A Zn atom (neighbours O at 1.98, 2.00 and 2.00 Å; H at 1.66 Å; nearest metal Zn at 2.66 Å; 1.66 Å from the defect) at an O vacancy holding two H (charge +2; as one H on metal and a hydroxyl; the missing O was bonded to 1 Ga and 3 Zn; nearest metals Zn at 1.8 Å, Zn at 1.9 Å, Zn at 2.7 Å, Ga at 3.1 Å and In at 3.4 Å) in amorphous InGaZnO4 was studied in LAK ΔSCF on r²SCAN geometries (remark: not checked against measurements; a learned potential made the glass; without the cell's charged background, about 0.2 eV higher per unit of positive charge), where its Zn 2p XPS binding energy shift vs. the mean over Zn atoms in the defect-free film equals 0.45 eV.